Computed values

cleavage of hydrogen from surface-bound CH₂N, with HCN and H both staying adsorbed, on Al₃Ta(110) terminated by aluminum by harmonic transition-state theory on rev-vdW-DF2 (remark: this method missed its lab check on barriers) → log10 of the forward rate constant in s⁻¹ at 200 °C -1.6, log10 of the forward rate constant in s⁻¹ at 300 °C 1.0, log10 of the forward rate constant in s⁻¹ at 400 °C 2.9
(Sr, Hf)-codoped w-AlN with Sr on 8.33% and Hf on 8.33% of cation sites, unstressed single-domain crystal, disorder represented by a single Al₄₀Sr₄Hf₄N₄₈ quasirandom cell by HSE06 (remark: the same calculation in r2SCAN+rVV10 missed its lab check) → piezoelectric strain constant d33 7.5 pm/V, piezoelectric strain constant d31 -3.2 pm/V, piezoelectric strain constant d15 -3.8 pm/V, d33,f with in-plane substrate clamping, along c 5.10 pm/V
amorphous SiO₂ slab bearing 4.1 OH per square nanometer of surface, gain peak (mostly the antisymmetric deformation of CH3 bonded to O) in the infrared difference spectrum (after less before, reacting groups only, field normal to the surface, 20 cm-1 line width) of the step O-H* + SiPh(OMe)3 → O-SiPh(OMe)2* + MeOH, 1.5 nm² per periodic cell by r²SCAN+rVV10 (remark: such values missed their lab check in r2SCAN+rVV10; one small patch, and a learned potential made the glass; the product may have lower forms) → ω_harm 1488 cm⁻¹
clean Si(111)-2×2 with adatoms, band of the Si-H stretch of SiH bonded to four Si (one mode per cell) at the reacting site after the step SnH4(g) → SnH3* + H* (at an adatom and the nearest rest atom (bare Si and bare Si)), 1.5 nm² per periodic cell by rev-vdW-DF2 (remark: the product may have lower forms) → d_avg of the bonds involved in the stretching mode 1.511 Å
single water molecule incorporated molecularly or as two hydroxyl groups in melt-quenched amorphous InGaZnO₄ (3 K/ps), at a site beside a void where it rests at charge 0 as two hydroxyls, with O bonded to Zn at 2.17 Å, In at 2.21 Å, Ga at 2.31 Å, and O bonded to Ga at 1.99 Å, In at 2.15 Å by DD-PBE0 (remark: a learned potential made the glass; not checked against measurements, and a related check on crystals missed; one site in one model) → E(2 OH) − E(intact molecule) -0.35 eV
O vacancy holding one H in amorphous In-Ga oxide (In:Ga = 1:5), site-averaged by HSE06 + transition-state theory with r²SCAN prefactors (remark: a learned potential made the glass; not checked against measurements) → order of magnitude (log10) of the per-second rate of the lowest-barrier H hop among the metals at 100 °C, charge state +1 -6.5, order of magnitude (log10) of the per-second rate of the lowest-barrier H hop among the metals at 250 °C, charge state +1 -0.9, order of magnitude (log10) of the per-second rate of the lowest-barrier H hop among the metals at 400 °C, charge state +1 2.2
β-Si3N4(0001) with 6.0 OH and 6.0 NH per nm², reaction O-H* + HfCp(NMe2)3 → O-Hf(NMe2)3* + CpH (HfCp(NMe2)3 = (cyclopentadienyl)tris(dimethylamido)hafnium), 1.50 nm² cell by ωB97M-V//r²SCAN+rVV10 (remark: r2SCAN+rVV10 missed its lab check on barriers; an approximate top, which may be no true saddle; the slab has a lower form) → reaction barrier from the adsorbed state 1.31 eV, saddle-point energy relative to the isolated reactants 0.46 eV
MeSH adsorbed on 4H-SiC(0001), with one OH on each top Si atom, non-dissociative adsorption, θ = 1.02 nm⁻² by HSE06-D3//r²SCAN+rVV10 (remark: not checked against measurements; an idealized termination) → E_slab+ads − E_slab − E_ads,free -0.34 eV